DFT results

Task: estimate the r2SCAN+D3(BJ) result for a 2D sheet of W2Se3Te [#10] (2L).
Answer: electron affinity 3.43 eV

Q: What does DFT (r2SCAN) give for a (110) slab of gallium niobium oxide (GaNbO4) [#109] (t_film = 7.0 Å)?
A: The electron affinity is 4.72 eV.

Q: What does DFT (PBEsol) give for a (11-20) slab of In4P3As [#156] (t_film = 6.3 Å)?
A: The electron affinity is 4.28 eV.

Q: What does HISS give for a (11-20) slab of Zn2Cd3Se2Te3 [#160] (t_film = 4.4 Å)?
A: The electron affinity is 3.17 eV.

Q: What does HISS+SOC give for a (0001) slab of hexagonal BiK3 [#194] (t_film = 5.4 Å)?
A: The electron affinity is 1.86 eV.

Q: What does DFT-LDA give for the (10-11) surface of CaO [P63/mmc] (8.3 Å film)?
A: The electron affinity is 3.30 eV.
In experiments on CaO (Fm-3m), the electron affinity is 0.8 eV (approximate).

Task: estimate the DFT-LDA result for a 2D sheet of Ga4In2Te3Se3 [#8] (2L) (remark: doubtful).
Answer: electron affinity 4.38 eV

Q: What does WC give for a (110) slab of xenotime-type ScAsO4 (t_film = 9.5 Å)?
A: The electron affinity is 4.37 eV.

Task: estimate the hybrid DFT (HSE06) result for a (11-20) slab of BaAgBi intermetallic [#187] (t_film = 9.7 Å).
Answer: electron affinity 2.96 eV

Task: estimate the vdW-DF3-opt1 result for a (001) slab of rubidium gold cadmium sulfide (RbAuCdS2) [#54] (t_film = 10.4 Å).
Answer: electron affinity 3.29 eV

Q: What does DFT-LDA give for the (0001) surface of YAgSSe [R-3m] (10.9 Å film)?
A: The electron affinity is 4.92 eV.

Q: What does DFT (PBEsol) give for a (100) slab of TiCs2Br5I [#107] (t_film = 7.7 Å)?
A: The electron affinity is 4.69 eV.